Computed values

Task: estimate the RPBE on rescaled r2SCAN geometries result for hydrogen at an interstitial site in Hf in P63/mmc (additional low-lying site, H in 6-fold Hf coordination, offset by 2.23 Å from the nearest unrelaxed Hf position) (remark: not checked against measurements).
Answer: ΔE without ZPE vs. the lowest-energy r2SCAN site (H next to 4 Hf) 0.12 eV

Task: estimate the RPBE on rescaled r2SCAN geometries result for carbon at an interstitial site in NTi2 in P42/mnm (additional low-lying site, C in 6-fold Ti coordination, offset by 1.78 Å from the nearest unrelaxed Ti position) (remark: not checked against measurements; the lowest interstitial has a host atom off its site, which may take a high barrier to reach).
Answer: relative energy (above r2SCAN's most stable site, which has C next to 6 Ti, host N displaced off the lattice sites; without zero-point energy) 0.07 eV

Task: estimate the r2SCAN+rVV10 on rescaled r2SCAN geometries result for hydrogen at an interstitial site in AlN2Ti in I41/amd (additional low-lying site, H in 1-fold N coordination, offset by 1.00 Å from the nearest unrelaxed N position) (remark: not checked against measurements).
Answer: relative energy (above r2SCAN's most stable site, which has H next to 2 Ti and 4 N and 2 Al; without zero-point energy) 0.23 eV

Task: estimate the PBEsol on rescaled r2SCAN geometries result for helium at an interstitial site in Si2Ti in Fddd (another low-energy site, He coordinated by 2 Ti and 1 Si, 1.34 Å from the closest ideal Si lattice site) (remark: not checked against measurements).
Answer: E − E_ref (no ZPE, ref. = most stable site in r2SCAN, with He adjacent to 1 Ti + 2 Si and host Si moved off-lattice) -0.10 eV

Task: estimate the DFT-r2SCAN result for carbon at an interstitial site in SiTi in Pnma (other low-energy C position, 4 Ti + 2 Si coordination, distance to nearest ideal Ti site 1.78 Å) (remark: not checked against measurements).
Answer: ZPE-uncorrected site energy measured from the r2SCAN-preferred carbon site (coordination of 2 Si and 4 Ti) 0.01 eV

Q: What does DFT-r2SCAN give for fluorine at an interstitial site in Al2Au in Fm-3m (additional low-lying site, F in 2-fold Al coordination, offset by 1.50 Å from the nearest unrelaxed Al position) (remark: not checked against measurements)?
A: The ΔE without ZPE vs. the lowest-energy r2SCAN site (F next to 2 Al) is 0.08 eV.

Q: What does RPBE on rescaled r2SCAN geometries give for oxygen at an interstitial site in NTa2 in P-31m (other low-energy O position, 4 Ta + 3 N coordination, distance to nearest ideal Ta site 1.64 Å) (remark: not checked against measurements)?
A: The ZPE-uncorrected site energy measured from the r2SCAN-preferred oxygen site (coordination of 6 Ta and 2 N) is 0.00 eV.

Q: What does RPBE on rescaled r2SCAN geometries give for fluorine at an interstitial site in Si2Ta in P6222 (other low-energy F position, 2 Si + 1 Ta coordination, distance to nearest ideal Si site 1.16 Å) (remark: not checked against measurements)?
A: The ZPE-uncorrected site energy measured from the r2SCAN-preferred fluorine site (coordination of 1 Si and 2 Ta) is 0.13 eV.

Task: estimate the PBEsol on rescaled r2SCAN geometries result for nitrogen at an interstitial site in Pd in Fm-3m (additional low-lying site, N in 6-fold Pd coordination, offset by 1.96 Å from the nearest unrelaxed Pd position) (remark: not checked against measurements; run without spin, though r2SCAN would give the crystal moments).
Answer: ΔE without ZPE vs. the lowest-energy r2SCAN site (N next to 4 Pd) -0.16 eV

Q: What does PBEsol on rescaled r2SCAN geometries give for hydrogen at an interstitial site in CTa2 in P-3m1 (other low-energy H position, 6 Ta + 2 C coordination, distance to nearest ideal Ta site 2.17 Å) (remark: not checked against measurements)?
A: The ΔE without ZPE vs. the lowest-energy r2SCAN site (H next to 4 Ta) is 0.02 eV.

Q: What does r2SCAN+rVV10 on rescaled r2SCAN geometries give for sulfur at an interstitial site in AlNi in Pm-3m (another low-energy site, S coordinated by 4 Ni and 2 Al, 1.51 Å from the closest ideal Al lattice site) (remark: not checked against measurements)?
A: The ZPE-uncorrected site energy measured from the r2SCAN-preferred sulfur site (coordination of 4 Ni and 2 Al) is 0.00 eV.

Task: estimate the r2SCAN+rVV10 on rescaled r2SCAN geometries result for hydrogen at an interstitial site in Mo3Si in Pm-3n (another low-energy site, H coordinated by 3 Mo and 1 Si, 1.75 Å from the closest ideal Si lattice site) (remark: not checked against measurements).
Answer: ΔE without ZPE vs. the lowest-energy r2SCAN site (H next to 4 Mo) 0.12 eV

Task: estimate the RPBE on rescaled r2SCAN geometries result for interstitial H in ZrSi2 in Cmcm (another low site, H next to 1 Si and 2 Zr, 1.47 Å from the nearest ideal Si site) (remark: not checked against measurements).
Answer: ZPE-uncorrected site energy measured from the r2SCAN-preferred hydrogen site (coordination of 2 Si and 2 Zr) 0.03 eV

Q: What does PBEsol on rescaled r2SCAN geometries give for interstitial O in RhSi in Pnma (another low site, O next to 1 Si and 3 Rh, 1.20 Å from the nearest ideal Si site) (remark: not checked against measurements)?
A: The ZPE-uncorrected site energy measured from the r2SCAN-preferred oxygen site (coordination of 3 Si and 1 Rh) is 0.36 eV.

Q: What does RPBE on rescaled r2SCAN geometries give for phosphorus at an interstitial site in Al2Cu in I4/mcm (additional low-lying site, P located 1.54 Å from the nearest unrelaxed Al position and adjacent to 5 Al and 2 Cu, host Al relaxed away from the lattice sites) (remark: not checked against measurements)?
A: The ΔE without ZPE vs. the lowest-energy r2SCAN site (P next to 4 Al) is 0.06 eV.

Task: estimate the PBEsol on rescaled r2SCAN geometries result for hydrogen at an interstitial site in AlNTi2 in P63/mmc (alternative low-energy position, H with 3 Ti, 3 Al and 1 N neighbors, 2.03 Å from the closest Ti site of the perfect crystal) (remark: not checked against measurements).
Answer: ZPE-uncorrected site energy measured from the r2SCAN-preferred hydrogen site (coordination of 1 Al and 3 Ti) -0.01 eV